Simulation summary

an O vacancy near the interface of amorphous Al2O3 on amorphous InGaZnO4 (5.1 Å into the amorphous Al2O3 from interface 1) was studied in TASK (remark: one site in one model; one charge is only metastable; the same calculation in HSE06 missed its lab check), where its E(+1/0) − EV, with EV of amorphous InGaZnO4 equals 2.76 eV. an O vacancy near the interface of amorphous SiO2 on amorphous InGaZnO4 (model 2) (1.2 Å into the amorphous InGaZnO4 from interface 1, at a site bonded to 1 In + 2 Zn) was studied in DFT-HSE06 (remark: one site in one model; one charge is only metastable; the glass itself may hold the carrier; the defect moves or rebonds away from this site; a nearby site is lower; not converged with the cell's size; a lower structure may be missing; this method missed its lab check), where its E(+2/0) − EV, with EV of amorphous InGaZnO4 equals 2.88 eV, its thermodynamic transition level (+2/0), energy below the conduction band minimum of amorphous InGaZnO4 equals -0.26 eV, its E(+2/0) − EV, with EV of amorphous SiO2 equals 4.35 eV and its thermodynamic transition level (+2/0), energy below the conduction band minimum of amorphous SiO2 equals 3.13 eV.